r2SCAN+rVV10 gives the reaction OH* + NH3 → NH2* + H2O (surface group's replacement) on hexagonal La2O3(0001) hydroxylated to 10.0 OH/nm² (lateral cell area of 1.20 nm²) (remark: the saddle covers only a later part of the step) a QTAIM (Bader) charge of the reacting N atom at the transition state of -1.37 e.